According to ωB97M-V//r2SCAN+rVV10, EtCOOH adsorbed on bare α-MoO3(010) (not dissociated, surface concentration 0.77E14 cm-2) has an adsorption energy (negative if bound) of -0.54 eV.

At the r2SCAN ΔSCF on r2SCAN+rVV10 geometries level, a surface N atom (bonded to H and 2 Hf, and to Hf of the adsorbate; 0.1 Å below the adsorbate-free surface's top heavy atom) beside the adsorbed product of the step N-H* + Hf(NMe2)4 → N-Hf(NMe2)3* + HNMe2 on aminated m-HfO2(001) surface with bridging NH2 and bridging OH coverages of 3.8 and 3.8 nm⁻², respectively (0.95 nm⁻² coverage) (remark: its lab check passed, but had no case like this; the surface is metastable, as it has a lower form; the product may have lower forms) shows a core-level N 1s binding energy (from the vacuum level of the adsorbate-free surface, calibrated to one measured line) of 400.70 eV.

According to RPBE + dilute-defect thermodynamics with r2SCAN vibrations, Zr_{i} in ZrSi2 (zirconium disilicide) (Cmcm) (in an interstitial hole (non-split), lowest formation energy among the sites found) (remark: not checked against measurements) has a log10 of the equilibrium concentration per lattice site at 400 °C (stoichiometric crystal) of -39.0, a log10 of the equilibrium concentration per lattice site at 400 °C (0.2 at.% excess Si) of -44.1 and a log10 of the equilibrium concentration per lattice site at 400 °C (0.2 at.% excess Zr) of -28.8.

According to PBEsol ΔSCF on r2SCAN+rVV10 geometries, an F atom (bonded to 2 Ti of the surface) of reacted MoF6 (split into F5MoO (with O from the slab, on Ti) and F (on Ti)) on hydroxylated anatase TiO2(001), with 4.7 terminal OH per nm² (coverage 0.78 per nm²) (remark: its lab check passed, but had no case like this; the real surface's full reconstruction is left out; other products may be lower) has a core-level F 1s binding energy (from the vacuum level of the adsorbate-free surface, calibrated to one measured line) of 690.22 eV.

According to r2SCAN on HSE06 geometries, As_{Al} in w-aluminum nitride (charge -1, spin 1/2, about Cs symmetry, nucleus: Al with 4 N at 1.83 to 1.91 Å, 3.42 Å from the atom with the most spin, mean of 2 alike) (remark: this charge is never the stable one) has a quadrupole coupling eQVzz/h of ²⁷Al of -5.90 MHz and a net spin on the atom (in its Voronoi cell) of 0.001 electrons.

According to one-shot HSE06 on r2SCAN+rVV10 orbitals and geometries, an isolated slab with 8 metal-atom layers built from bulk P21/c Hf0.5Zr0.5O2 in the (-111) orientation (layered Hf/Zr ordering, 4 adsorbed H2O per face, 44 Å² surface cell) (remark: not checked against measurements; some molecules are loosely bound and turn easily; sensitive to the arrangement of H) has a change in ionisation energy from the bare film (from the bulk band edge, mean of both faces) of -1.67 eV.

According to r2SCAN+rVV10, a Si atom (in SiH3; bonded to 3 H, and to Ge of the surface; one of 2 alike) of reacted Si2H6 (split into 2 × SiH3 (on Ge)) on p(2×2) asymmetric-dimer reconstruction of clean Ge(100) (0.78 nm⁻² coverage) (remark: other products may be lower) has a bond length Si-H of 1.49 Å, a bond length Si-Ge (to the surface) of 2.38 Å and a height above the adsorbate-free surface's top heavy atom of 1.8 Å.

At the r2SCAN+rVV10 level, the band of the O-H stretch of hydrogen-bonded OH bonded to Si (the higher in wavenumber of 2 such; one mode per cell) at the reacting site after the step O-H* + Hf(MeCp)2Me(OMe) → O-Hf(MeCp)2(OMe)* + CH4 on hydroxylated (101) face of α-cristobalite SiO2 with 4.9 OH nm⁻² present as single silanols (simulation cell of 1.6 nm²) (remark: such values missed their lab check in r2SCAN+rVV10; the product may have lower forms; rough for a hydrogen-bonded group) shows an anharmonic wavenumber (Morse estimate) of 3282 cm-1.

At the DFT-r2SCAN level, O diffusion along the Σ5 (001) twist grain boundary in fcc Rh (remark: this method missed its lab check) shows an energy of the substitutional O above the most stable state of O there of 0.30 eV and an energy of the interstitial O above the most stable state of O there of 0.00 eV.

According to r2SCAN+rVV10, one triplet O2 molecule in amorphous SiC:H dielectric whose H atomic fraction is 42% (represented by Si40C44H60) (transition state at a single cell's bottleneck: centre to nearest atom of the empty glass 1.3 Å, shortest guest–glass separation O···H 2.06 Å) (remark: the glass is a bond-switching model; the search can miss sites where the gas takes an electron or reacts) has a harmonic wavenumber of the guest with the glass held still (highest mode) of 1600 cm-1, a harmonic wavenumber of the guest with the glass held still (2nd highest mode) of 230 cm-1, a harmonic wavenumber of the guest with the glass held still (3rd highest mode) of 200 cm-1, a harmonic wavenumber of the guest with the glass held still (4th highest mode) of 160 cm-1 and a harmonic wavenumber of the guest with the glass held still (5th highest mode) of 120 cm-1.

At the r2SCAN ΔSCF on r2SCAN+rVV10 geometries level, a B atom (in B2H6; bonded to 4 H) of reacted B2H6 (rearranged) on NH2/NH-terminated a-Si3N4 (4.3 NH2 nm⁻², 4.3 NH nm⁻²) (0.86 nm⁻² coverage) (remark: not checked against measurements; one small patch, and a learned potential made the glass; the surface is metastable, as it has a lower form; other products may be lower) shows a core-level B 1s binding-energy shift (relative to B bonded to 4 H and B in gaseous B2H6) of -4.47 eV, an initial-state part of the B 1s shift (relative to B bonded to 4 H and B in gaseous B2H6) of -2.85 eV and a final-state (screening) part of the B 1s shift (relative to B bonded to 4 H and B in gaseous B2H6) of -1.62 eV.

At the PBE0-D3(BJ)//ωB97X-D3(BJ) level, the product complex of the gas-phase ligand exchange IrCl3 + Zn(C2H5)2 → Ir(C2H5)Cl2 + Zn(C2H5)Cl (triplet) (remark: not checked against measurements; strong spin-orbit coupling is left out) shows an enthalpy at 298 K relative to the separated reactants of -255.8 kJ/mol.